Simulation summary

crystal, space group, system, functional, remark, result
Zr4AlN2, Cmcm, "neutral O interstitial, 28-atom cell", MS-PBEl, -, density of states N(E) averaged over approximately E_F ± 0.4 eV 0.374 states/eV per atom
RhRuZrMg (110) surface, No. 216, thickness t = 6.7 Å, r²SCAN+D3(BJ)-ATM, -, computed bandgap 0.0 eV
In2CuAgTe4, No. 121, -, LDA, doubtful: it includes the strain energy of another functional's geometry, E_f -0.1 eV per atom
PdNb (100) surface, No. 12, thickness t = 4.5 Å, LDA, -, work function Φ 4.7 eV